Q: What does GGA-PBEsol give for Li4SiCPN3 in Amm2?
A: The average nearest-neighbor distance for silicon atoms is 1.608 angstrom.

Task: estimate the GGA-PBE result for SiGe2C2 in #8.
Answer: average nearest-neighbor distance for silicon atoms 2.106 angstrom and average nearest-neighbor distance for germanium atoms 2.048 angstrom